Calculated properties

monoclinic ordered Sn0.5Ge0.5S1.5Se0.5 (C2/m, no. 12) by GGA-PBE → ΔH_mix relative to Sn2S3Se (R-3m) and Ge2S3Se (R-3m) 9.083 meV/atom